formula; symmetry; case; method; remark; b(⁹¹Zr) (axial hf coupling, A∥ = a + 2b) [MHz]
monoclinic zirconium(IV) oxide; -; C–vacancy defect pair (CO–VO), charge +1, spin 1/2, on the O site with 4 Zr at a mean 2.21 Å and the O site with 3 Zr at a mean 2.09 Å, about C1 symmetry, nucleus: Zr with 6 O at 2.06 to 2.32 Å and 1 C at 2.39 Å, 2.39 Å from the atom with the most spin; r²SCAN on HSE06 geometries; "this charge is never the stable one; the isotropic part lacks core polarization; in a test radical the isotropic part was over 25% off the all-electron value"; -5.73
monoclinic ordered Hf₀.₅Zr₀.₅O₂; Pc, no. 7; F–H defect pair (F_O–Hᵢ), polar orthorhombic phase, Hf and Zr in alternate (001) planes, charge +1, spin 1/2, on the O site with 1 Hf and 2 Zr at a mean 2.11 Å, about C1 symmetry, nucleus: Zr with 7 O at 2.07 to 2.21 Å, 3.34 Å from the atom with the most spin; r²SCAN on HSE06 geometries; "hardly checked against measurements for such a metal; this charge is never the stable one; the orbital term is left out, and may be large; the isotropic part lacks core polarization; in a test radical the isotropic part was over 25% off the all-electron value"; -2.87